Computed values

Rb₃LaTm₂S₆ (rubidium lanthanum thulium sulfide) (C2/m, #12) by r2SCAN+rVV10 shifted to the HSE06 gap → refractive index at long wavelengths 2.14, electronic permittivity 4.57, refractive index at 589 nm 2.23, birefringence at long wavelengths 0.087, birefringence at 589 nm 0.109, Abbe number 16
C24H42As2Cl2Pd (P-1) by r2SCAN+rVV10 shifted to the HSE06 gap → refractive index at long wavelengths 1.78, electronic permittivity 3.17, refractive index at 589 nm 1.83, birefringence at long wavelengths 0.141, birefringence at 589 nm 0.184, Abbe number 19
Sm₂(CN₂)NCl (Cmmm, #65) by r2SCAN shifted to the HSE06 gap → refractive index at long wavelengths 2.17, electronic permittivity 4.72, refractive index at 589 nm 2.25, birefringence at long wavelengths 0.114, birefringence at 589 nm 0.125, Abbe number 20
TiVO₃ (titanium vanadium oxide) (P1, #1) by r2SCAN+U shifted to the HSE06 gap → refractive index at long wavelengths 3.07, electronic permittivity 9.41, refractive index at 589 nm 2.64, birefringence at long wavelengths 0.136, birefringence at 589 nm 0.062, onset of direct absorption at 1 per μm 1.18 eV
Rb₃LiNp₂S₆ (rubidium lithium neptunium sulfide) (C2/m, #12) by r2SCAN+rVV10 shifted to the HSE06 gap → refractive index at long wavelengths 2.15, electronic permittivity 4.64, refractive index at 589 nm 2.28, birefringence at long wavelengths 0.146, birefringence at 589 nm 0.239, onset of direct absorption at 1 per μm 2.53 eV
VOF (P2₁/c, #14) by r2SCAN+U shifted to the HSE06 gap → refractive index at long wavelengths 1.97, electronic permittivity 3.87, refractive index at 589 nm 2.01, birefringence at long wavelengths 0.113, birefringence at 589 nm 0.128, Abbe number 30
CsBaMnS4 (P21/m) by r2SCAN+rVV10 shifted to the HSE06 gap → refractive index at long wavelengths 2.52, electronic permittivity 6.36, refractive index at 589 nm 2.36, birefringence at long wavelengths 0.260, birefringence at 589 nm 0.117, onset of direct absorption at 1 per μm 1.38 eV
Rb3CeBr6 (P21/c) by r2SCAN+U shifted to the HSE06 gap → refractive index at long wavelengths 1.57, electronic permittivity 2.48, refractive index at 589 nm 1.59, birefringence at long wavelengths 0.005, birefringence at 589 nm 0.006, Abbe number 52
K₃GdBr₃Cl₃ (R3, #146) by r2SCAN+rVV10 shifted to the HSE06 gap → refractive index at long wavelengths 1.59, electronic permittivity 2.53, refractive index at 589 nm 1.61, birefringence at long wavelengths 0.006, birefringence at 589 nm 0.006, Abbe number 49
KAgPu2S4 (Cmcm) by r2SCAN shifted to the HSE06 gap → refractive index at long wavelengths 2.47, electronic permittivity 6.11, refractive index at 589 nm 2.46, birefringence at long wavelengths 0.141, birefringence at 589 nm 0.361, onset of direct absorption at 1 per μm 1.78 eV
orthorhombic perovskite RbNbO₃ by r2SCAN shifted to the HSE06 gap → refractive index at long wavelengths 2.12, electronic permittivity 4.50, refractive index at 589 nm 2.19, birefringence at long wavelengths 0.116, birefringence at 589 nm 0.141, Abbe number 24
Na₆VF₁₂ (sodium vanadium fluoride) (P1̄, #2) by r2SCAN shifted to the HSE06 gap → refractive index at long wavelengths 1.58, electronic permittivity 2.49, refractive index at 589 nm 1.73, birefringence at long wavelengths 0.285, birefringence at 589 nm 0.573, onset of direct absorption at 1 per μm 2.48 eV
CeYH₂I₄ (P6̄m2, #187) by r2SCAN+rVV10 shifted to the HSE06 gap → refractive index at long wavelengths 2.07, electronic permittivity 4.30, refractive index at 589 nm 2.12, birefringence at long wavelengths 0.024, birefringence at 589 nm 0.033, Abbe number 31
Rb2CdPb (Cmcm) by r2SCAN shifted to the HSE06 gap+SOC → refractive index at long wavelengths 3.52, electronic permittivity 12.4, refractive index at 589 nm 3.09, birefringence at long wavelengths 0.752, birefringence at 589 nm 1.470, onset of direct absorption at 1 per μm 0.72 eV
C₉H₁₁Br₂NO₂ (P1̄, #2) by r2SCAN+rVV10 shifted to the HSE06 gap → refractive index at long wavelengths 1.74, electronic permittivity 3.03, refractive index at 589 nm 1.76, birefringence at long wavelengths 0.154, birefringence at 589 nm 0.170, Abbe number 43
K2Tl3InCl6 (C2/m) by r2SCAN+rVV10 shifted to the HSE06 gap → refractive index at long wavelengths 1.95, electronic permittivity 3.81, refractive index at 589 nm 2.04, birefringence at long wavelengths 0.008, birefringence at 589 nm 0.014, Abbe number 13
Li₇N₂Br (Cmmm, #65) by r2SCAN shifted to the HSE06 gap → refractive index at long wavelengths 2.02, electronic permittivity 4.10, refractive index at 589 nm 2.15, birefringence at long wavelengths 0.033, birefringence at 589 nm 0.029, Abbe number 10
C₁₂H₂₂O₄Pb (P1̄, #2) by r2SCAN shifted to the HSE06 gap+SOC → refractive index at long wavelengths 1.66, electronic permittivity 2.74, refractive index at 589 nm 1.68, birefringence at long wavelengths 0.034, birefringence at 589 nm 0.037, Abbe number 44
NaVN₂ (sodium vanadium nitride) (I4̄2d, #122) by r2SCAN shifted to the HSE06 gap → refractive index at long wavelengths 2.75, electronic permittivity 7.58, refractive index at 589 nm 3.24, birefringence at long wavelengths 0.153, birefringence at 589 nm 0.205, onset of direct absorption at 1 per μm 2.55 eV
NaCuInCl6 (C2) by r2SCAN+rVV10 shifted to the HSE06 gap → refractive index at long wavelengths 1.78, electronic permittivity 3.18, refractive index at 589 nm 1.82, birefringence at long wavelengths 0.122, birefringence at 589 nm 0.149, Abbe number 24
CrGeRuO₆ (P4₂nm, #102) by r2SCAN+U shifted to the HSE06 gap → refractive index at long wavelengths 2.81, electronic permittivity 7.91, refractive index at 589 nm 2.99, birefringence at long wavelengths 0.144, birefringence at 589 nm 0.519, onset of direct absorption at 1 per μm 1.29 eV
KSb(PO4)2 (R-3) by r2SCAN shifted to the HSE06 gap → refractive index at long wavelengths 1.62, electronic permittivity 2.63, refractive index at 589 nm 1.64, birefringence at long wavelengths 0.048, birefringence at 589 nm 0.054, Abbe number 54
Ag₂CdSiSe₂S₂ (C2, #5) by r2SCAN shifted to the HSE06 gap → refractive index at long wavelengths 2.48, electronic permittivity 6.15, refractive index at 589 nm 2.70, birefringence at long wavelengths 0.057, birefringence at 589 nm 0.085, onset of direct absorption at 1 per μm 1.91 eV
C4H17B11 (P21/m) by r2SCAN+rVV10 shifted to the HSE06 gap → refractive index at long wavelengths 1.80, electronic permittivity 3.25, refractive index at 589 nm 1.84, birefringence at long wavelengths 0.073, birefringence at 589 nm 0.084, Abbe number 32
YVSbO6 (Cc) by r2SCAN+U shifted to the HSE06 gap → refractive index at long wavelengths 2.02, electronic permittivity 4.09, refractive index at 589 nm 2.09, birefringence at long wavelengths 0.117, birefringence at 589 nm 0.148, Abbe number 16
Ag2PbPuCl8 (P-1) by r2SCAN+rVV10 shifted to the HSE06 gap → refractive index at long wavelengths 2.39, electronic permittivity 5.72, refractive index at 589 nm 1.70, birefringence at long wavelengths 0.537, birefringence at 589 nm 0.405, onset of direct absorption at 1 per μm 0.90 eV
Eu₄OCl₆ (P6₃mc, #186) by r2SCAN+rVV10 shifted to the HSE06 gap → refractive index at long wavelengths 1.88, electronic permittivity 3.55, refractive index at 589 nm 1.94, birefringence at long wavelengths 0.021, birefringence at 589 nm 0.028, Abbe number 17
GeOSe (P4̄, #81) by r2SCAN shifted to the HSE06 gap → refractive index at long wavelengths 2.25, electronic permittivity 5.05, refractive index at 589 nm 2.38, birefringence at long wavelengths 0.090, birefringence at 589 nm 0.131, onset of direct absorption at 1 per μm 2.78 eV
Fr2CaI2Cl2 (I4/mmm) by r2SCAN shifted to the HSE06 gap+SOC → refractive index at long wavelengths 1.76, electronic permittivity 3.09, refractive index at 589 nm 1.79, birefringence at long wavelengths 0.026, birefringence at 589 nm 0.031, Abbe number 29
NiSb₂F₈ (C2/c, #15) by r2SCAN+U shifted to the HSE06 gap → refractive index at long wavelengths 1.56, electronic permittivity 2.43, refractive index at 589 nm 1.58, birefringence at long wavelengths 0.026, birefringence at 589 nm 0.029, Abbe number 41
K₂RhO₂F (P3̄m1, #164) by r2SCAN shifted to the HSE06 gap → refractive index at long wavelengths 2.02, electronic permittivity 4.09, refractive index at 589 nm 2.10, birefringence at long wavelengths 0.280, birefringence at 589 nm 0.346, Abbe number 16
V₃(PO₄)₂ (P2₁/c, #14) by r2SCAN+U shifted to the HSE06 gap → refractive index at long wavelengths 1.71, electronic permittivity 2.93, refractive index at 589 nm 1.74, birefringence at long wavelengths 0.032, birefringence at 589 nm 0.033, Abbe number 37